First-principles data

At the HSE level, polar orthorhombic (Pca21) ZrO2 with Zn on 6.25% of the cation sites and W on 6.25% of the cation sites (stress-free, one quasi-random Zr28Zn2W2O64 cell, single domain, axis 1 the long one and 3 along the polarization as counted from fluorite) (remark: not checked against measurements) shows a piezoelectric constant e33 of -1.84 C/m², a piezoelectric constant e31 of -3.09 C/m², a piezoelectric constant e32 of -2.29 C/m², a piezoelectric constant e15 of -0.41 C/m² and a piezoelectric constant e24 of 0.55 C/m².
According to binary-encounter-Bethe (BEB) theory on G0W0 levels//ωB97X-D3(BJ), gaseous Cr(CO)4(PH3) (name: tetracarbonyl(phosphine)chromium) (remark: not checked against measurements) has a total electron-impact ionization cross section at 50 eV of 19.6 Å², a total electron-impact ionization cross section at 70 eV of 21.4 Å², a total electron-impact ionization cross section at 100 eV of 21.5 Å², a total electron-impact ionization cross section at 200 eV of 18.1 Å², a total electron-impact ionization cross section at 500 eV of 11.1 Å² and a total electron-impact ionization cross section at 1000 eV of 6.89 Å².
At the ωB97M-V//r2SCAN+rVV10 level, the reaction Al(OH)2* + F* → Al vacancy + AlF(OH)2(g) at a top Al atom (originally bonded to 3 F and 3 O) on fluorinated α-Al2O3(0001), with 10.2 F per nm² (in a rebuilt form of the surface, 1.37 nm² cell) (remark: not checked against measurements; the surface has many rebuilt forms, and lower ones may exist) shows a desorption energy of the etch product of 5.70 eV.
At the HSE06 on r2SCAN geometries level, a Zn atom (bonded to 4 O; 3.94 Å from the defect) at an O vacancy with one H 3.8 Å away (charge -1; as H on metal; the missing O was bonded to 3 In and 1 Zn; the metals nearest to the vacant site are Zn at 1.8 Å, In at 1.8 Å, In at 2.2 Å, Zn at 2.9 Å and In at 3.2 Å) in a-In-Zn-O (cation ratio In:Zn = 2:1) (remark: such values missed their lab check; a learned potential made the glass; it may ionize in a larger cell; metals trap two of the electrons, and in HSE06 such forms are almost never as stable as charge +1) shows a quadrupole coupling C_Q of ⁶⁷Zn of -15.8 MHz.
According to r²SCAN, Li-doped ZnTe (F-43m, 2.8×10²⁰ cm⁻³, 1.56% of Zn sites substituted) (periodic supercell, dopant charge state q = 0, undoped r2SCAN+rVV10 cell parameters, site point group -43m) (remark: not checked against measurements) has a mean nearest-neighbor distance of Li of 2.650 Å, a displacement of Li from the lattice site of 0.00 Å and a mean nearest-neighbor distance of the replaced atom in the undoped host of 2.633 Å.
According to r²SCAN, an interstitial F atom complexed with a substitutional P impurity at the Si site in zinc-blende SiGe (an ordered alloy, charge 0, Cs symmetry, atom: the defect's P, with 4 Ge and 1 F as neighbours) has an on-site force constant (stiffest axis, with all other atoms held) of 13.3 eV/Å², an on-site force constant (middle axis, with all other atoms held) of 10.9 eV/Å² and an on-site force constant (softest axis, with all other atoms held) of 10.8 eV/Å².
According to DD-r2SCAN, S on O's site next to a vacancy of Ga in β-Ga2O3 in C2/m (on the Ga site with 4 O neighbours at a mean 1.84 Å and the O site with 3 Ga neighbours at a mean 1.87 Å, net spin 1 μB at charge 0 and 0 μB at charge -1) (remark: the same atoms are lower as another defect; such values missed their lab check) has a vertical emission energy if radiative (electron capture at charge 0) of 0.48 eV and a vertical photoionization energy (electron release from charge -1) of 3.16 eV.
At the HSE level, a substitutional Ge impurity at the Al site in AlInP$_{2}$ in P$\bar{4}$m2, no. 115 (remark: a charge may not be stable; this method missed its lab check on levels) shows an emission width at 300 K (hole capture at charge 0) of 0.30 eV.
At the HSE06 on r2SCAN+rVV10 geometries level, a stack of two α-In$_{2}$Se$_{3}$-type In$_{2}$S$_{3}$ quintuple layers in the AbBcA BaCcB configuration with their tetrahedrally coordinated sides at the outer surfaces (2 GPa out-of-plane compression, bottom-to-top site notation, anions capitalized) (remark: not checked against measurements; a layer's own planes slip at some shifts, so it may keep its form only by symmetry) shows a mean electrostatic potential at the upper layer's atoms minus the lower's of -9.4 mV.
According to transition-state theory with Eckart tunneling on ωB97M-V//ωB97X-D3(BJ), the gas-phase addition MoOCl4 + SiH3N(CH3)2 → Mo(N(CH3)2)(SiH3O)Cl4 (remark: not checked against measurements; may be far slower at low pressure) has a log10 of the rate constant in cm³ molecule⁻¹ s⁻¹ (100 °C, high-pressure limit) of -27.3, a log10 of the rate constant in cm³ molecule⁻¹ s⁻¹ (200 °C, high-pressure limit) of -25.0, a log10 of the rate constant in cm³ molecule⁻¹ s⁻¹ (300 °C, high-pressure limit) of -23.4 and a log10 of the rate constant in cm³ molecule⁻¹ s⁻¹ (400 °C, high-pressure limit) of -22.3.
According to HSE06-D3(BJ)//r2SCAN+rVV10, the reaction SiH2(NEt2)2 → SiH2(NEt2)* + NEt2* (dissociative adsorption) on pristine wurtzite ZnO(10$\bar{1}$0) (cell cross-section 1.34 nm² parallel to the surface) (remark: r2SCAN+rVV10 missed its lab check on barriers; a higher saddle may lie on the way; crowded by its periodic images; the saddle may be that of another motion) has an activation barrier (from the adsorbed state) of 1.05 eV, a transition-state energy (relative to the separated reactants) of -2.08 eV and a reverse barrier of 0.01 eV.
According to ωB97M-V//ωB97X-D3(BJ), the gas-phase dissociation SiF3(hmds)⁻ → SiF3⁻ + hmds (hmds: bis(trimethylsilyl)amido) (remark: not checked against measurements; the ion is at best metastable; a dipole-bound anion wouldn't show in this basis) has a dissociation energy at 0 K of 2.10 eV.
According to r2SCAN+rVV10, the reaction H(g) + H* → H2(g) (abstraction by a radical) at a surface N adatom on H-terminated AlN(0001)-(2×2) with N adatoms (cell cross-section 1.00 nm² parallel to the surface) has a Bader charge of the reacting N atom at the transition state of -1.75 e.
According to rev-vdW-DF2, the reaction Ru(CH2CHCH2)2(cod)* → Ru(CH2CHCH2)(CH2CCH2)(cod)* + H* on Ru(0001) precovered with 10.1 H per nm² (1.59 nm² cell, cod: 1,5-cyclooctadiene) (remark: this method missed its lab check on clean surfaces' barriers; the search may have missed a lower arrangement of the layer) has an activation barrier from the adsorbed reactant of 0.84 eV.
According to rev-vdW-DF2, the reaction RuF5* → RuF4* + F* on Ru/Si-terminated CsCl-type RuSi(110) precovered with 6.2 Cl per nm² (A = 0.97 nm²) (remark: this method missed its lab check on clean surfaces' barriers; the saddle has no imaginary mode on a rigid slab; the surface itself rearranges; the search may have missed a lower arrangement of the layer) has an energy of the transition state relative to the gas-phase reactant of -2.88 eV and an energy of the transition state less that on the clean surface, both relative to the gas of 0.71 eV.
According to HSE06 (relaxed in HSE06), fluorine substituting for oxygen in amorphous gallium zinc oxide with Ga:Zn = 1:5 (fourfold O site in the pristine host, with Ga at 1.87 Å and Zn at 2.02, 2.03 and 2.12 Å) (remark: a learned potential made the glass; not checked against measurements; one site in one model; includes a lasting rearrangement of the glass) has a reaction energy of filling the O vacancy (negative if favourable) (from ½F2, charge 0 when empty and +1 when filled, Fermi level at the conduction band minimum) of -4.94 eV and a reaction energy of filling the O vacancy (negative if favourable) (from ½F2, charge +2 when empty and +1 when filled, Fermi level at the conduction band minimum) of -5.05 eV.
According to r2SCAN molecular dynamics, the recoil ejection of InF from the surface of amorphous InGaZnO$_{4}$ with 2 F substituted for each O at 0.9 per nm², from the bare surface (kick along the outward normal to the group InF as a whole with ligands that it shared with its neighbours, which has 3 In-O and 1 F-Ga bonds to the surface and whose In lies 1.10 Å below the highest atom, 1.16 nm² cell at 0 K, one trajectory after a recoil of 13.1 eV) (remark: a learned potential made the glass) has a rise of the InF (at 13.51 fs) of 0.570 Å, a rise of the InF (at 24.61 fs) of 1.01 Å, a rise of the InF (at 39.52 fs) of 1.53 Å, a rise of the InF (at 55.83 fs) of 2.01 Å, a rise of the InF (at 78.43 fs) of 2.56 Å and a rise of the InF (at 102.43 fs) of 3.05 Å.
At the r2SCAN+rVV10 level, the band of the antisymmetric C-H stretch of CH3 bonded to Si (6 modes per cell) at the reacting site before the step O-SiMe3* + SiCl4 → O-SiCl3* + SiMe3Cl (earlier: SiMe3(NMe2) binds at O-H and loses NMe2 as HNMe2) on α-cristobalite SiO2(101) with 4.9 single silanols per nm² (1.6 nm² cell) (remark: not checked against measurements) shows an infrared intensity (per cell, field normal to the surface) of 17 km/mol.
According to r2SCAN+rVV10, the reaction SiH3* → SiH2* + H* (further dissociation; following SiH3(NiPr2) → SiH3* + NiPr2*; the grafted Si is bonded to one Ge of the surface) on bare Ge(100) surface with buckled (asymmetric) dimers ordered p(2×2) (cell cross-section 1.28 nm² parallel to the surface) (remark: not checked against measurements; a lower path may exist; a spin crossing wasn't calculated; a state may be no true minimum; a structure isn't fully relaxed) has a reverse barrier of 1.10 eV.
At the r²SCAN level, an O atom (bonded to 1 In, 2 Ga and 1 Zn; 2.68 Å from the defect) at interstitial H (charge -1; as a hydroxyl; nearest metals Ga at 2.4 Å, Zn at 2.5 Å, In at 2.6 Å, Zn at 2.8 Å and Zn at 2.8 Å) in amorphous multicomponent oxide with In, Ga and Zn cations in a mole ratio of 1:3:2 (remark: not checked against measurements; a learned potential made the glass; metals trap two of the electrons, and in HSE06 such forms are almost never as stable as charge +1; without the cell's charged background, about 0.2 eV higher per unit of positive charge; with the core hole its sign may differ) shows an initial-state O 1s binding-energy shift (relative to its element's mean in the defect-free film) of -0.45 eV and an initial-state O 1s binding-energy shift (relative to the same atom without the defect) of -0.04 eV.
At the r²SCAN level, an interstitial H atom complexed with a substitutional Al impurity at the Y site in cubic yttria (+1 charge state, on the yttrium site with 6 oxygen neighbors between 2.25 and 2.33 Å) shows a Bader charge of Y (one atom 3.4 Å from the defect's centre) of 2.21 e, a Bader charge of Y (mean over 3 atoms 3.6 Å from the defect's centre) of 2.20 e, a Bader charge of O (mean over 2 atoms 3.8 Å from the defect's centre) of -1.46 e, a Bader charge of Y (one atom 3.9 Å from the defect's centre) of 2.21 e, a Bader charge of Y (one atom 4.0 Å from the defect's centre) of 2.21 e and a Bader charge of Y (mean over 2 atoms 4.1 Å from the defect's centre) of 2.20 e.
At the RPBE on r2SCAN+rVV10 geometries level, a hexagonal wurtzite Ga$_{0.67}$Sc$_{0.33}$N(0001) slab between the N-terminated (111) surfaces of two HfN electrodes shorted together (8-cation-plane alloy slab with ordered zigzag chains of the minor cation, HfN in the NaCl structure epitaxially strained to the slab, atomically abrupt contacts, no domain walls) (remark: the same calculation in HSE06 missed its lab check; an electrode reconstructed) shows an electron barrier (interface that the polarization points away from) of 2.62 eV, an electron barrier (interface that the polarization points toward) of 1.16 eV, a hole barrier (interface that the polarization points away from) of 0.48 eV and a hole barrier (interface that the polarization points toward) of 1.95 eV.
According to r2SCAN on HSE06 geometries, a substitutional Ti impurity at the Si site complexed with a substitutional C impurity at the Si site in β-silicon nitride (charge -1, spin 1/2, about Cs symmetry, nucleus: C with 3 N at 1.34 to 1.41 Å, part of the defect, 2.92 Å from the atom with the most spin) has a net spin on the atom (in its Voronoi cell) of 0.009 electrons.
At the transition-state theory with Eckart tunneling on PW6B95-D3(BJ)//ωB97X-D3(BJ) level, the gas-phase protolysis SiH(N(CH3)2)3 + CH3OH → SiH(N(CH3)2)2(OCH3) + HN(CH3)2 (remark: the same calculation in ωB97M-V missed its lab check on rates) shows a log10 of the rate constant in cm³ molecule⁻¹ s⁻¹ (100 °C, high-pressure limit) of -24.0, a log10 of the rate constant in cm³ molecule⁻¹ s⁻¹ (200 °C, high-pressure limit) of -22.1, a log10 of the rate constant in cm³ molecule⁻¹ s⁻¹ (300 °C, high-pressure limit) of -20.9 and a log10 of the rate constant in cm³ molecule⁻¹ s⁻¹ (400 °C, high-pressure limit) of -19.9.
At the r2SCAN with semicore states level, an In atom (bonded to 6 O at 2.10 to 2.32 Å) in amorphous multicomponent oxide with In, Ga and Zn cations in a mole ratio of 1:4:1 (pristine, quenched model 4) (remark: such values missed their lab check, which had only other elements; a learned potential made the glass) shows a quadrupole coupling C_Q of ¹¹⁵In of 164 MHz.
At the LDA level, an antiparallel bilayer of CdI2-type ZnBr2 on SnS2 in AbC BaC stacking (sites lettered from the bottom, anions in capitals, strained to a common lattice) (remark: not checked against measurements) shows a valence band maximum relative to the vacuum above of -6.768 eV and a conduction band minimum relative to the vacuum above of -5.308 eV.
According to optB86b-vdW on r2SCAN geometries, Ru migration by the vacancy mechanism in TaN in P-62m (on Ta's site, paired with a vacancy of Ta) (remark: not checked against measurements; activation energies built on it missed their lab check) has a migration barrier (along [001]) of 3.52 eV, a upper bound on the migration barrier (in all three dimensions) of 4.68 eV and a top of the highest hop in which the guest moves (above the lowest guest-vacancy pair) of 1.39 eV.
According to r2SCAN+rVV10, N$_{2}$O adsorbed on the clean Ni(111) surface (molecular adsorption, coverage 1.20 nm⁻²) (remark: at best metastable, as a reacted form is lower in r2SCAN+rVV10) has a shortest bond from adsorbate N to surface Ni of 1.84 Å, a shortest bond from adsorbate O to surface Ni of 1.93 Å, a largest change in N-N bond length on adsorption of 0.178 Å and a largest change in N-O bond length on adsorption of 0.160 Å.
At the GGA-PBEsol level, monolayer SnGeTe$_{2}$ in the SnS structure, Ge and Te on top, Sn and Te at the bottom (displacement oriented along the diagonal, cell and atoms relaxed) (remark: not checked against measurements) shows an energy relative to the polar form of 4.94 meV per 4-atom cell.
According to PBEsol on HSE06 geometries, a substitutional Sc impurity at the Si site complexed with a substitutional Sc impurity at the Si site in 4H-silicon carbide (4H polytype, charge -1, spin 1/2, on the quasi-cubic site of Si and the quasi-cubic site of Si, about C1 symmetry, nucleus: C with 4 Si at 1.89 to 1.92 Å, 3.02 Å from the atom with the most spin) has an isotropic ¹³C hyperfine coupling a of 5.33 MHz, an axial ¹³C hyperfine coupling b (A∥ = a + 2b) of 2.93 MHz and a net spin on the atom (in its Voronoi cell) of 0.026 electrons.
According to optB88-vdW//rev-vdW-DF2, SiCl4 adsorbed on Ni-terminated δ-Ni2Si(100) (axes b < a < c) precovered with 2.9 PF3 per nm² (1.05 nm² cell) (remark: the same calculation in rev-vdW-DF2 missed its lab check on clean surfaces) has an adsorption energy (negative if bound) of -0.90 eV and a change in adsorption energy from the clean surface (positive if weaker) of 0.09 eV.
At the rev-vdW-DF2 level, the reaction MoO2(acac)2* → MoO2(CH3C(O)CHC(CH2)O)(acac)* + H* on Mo(321) precovered with 16.2 B per nm² (1.67 nm² cell, acac: acetylacetonate) (remark: this method missed its lab check on clean surfaces' barriers) shows an activation barrier from the adsorbed reactant of 0.81 eV and an energy of the transition state relative to the gas-phase reactant of -3.36 eV.